First-principles data

the reaction CH3N(CH3)CH2C(CH2)O* → CH3N(CH3)CHC(CH2)O* + H* on Ni/Si-terminated NiSi(010) (axes b < a < c) | RPBE//rev-vdW-DF2 (remark: not checked against measurements) | reaction energy (each species adsorbed separately): -0.54 eV